Computed values

formula & space group & method & calculated band gap [eV] \\
\hline
Sc4Ga2O & #139 & HSE06 & 0.00 \\
NaPdF3 & #2 & r²SCAN & 1.00 \\
KGaTe2 & #122 & HSE06 & 2.13 \\
Al2GeTe & #122 & HSE06 & 1.63 \\
La3In5O12 & #230 & r2SCANh & 3.56 \\
InSiTe & #166 & G0W0 with spin-orbit coupling & 1.12 \\
Ba2GeSi3O10 & P21 & r²SCAN & 4.96 \\
AlCr4Se8 & #216 & HSE06 & 0.00 \\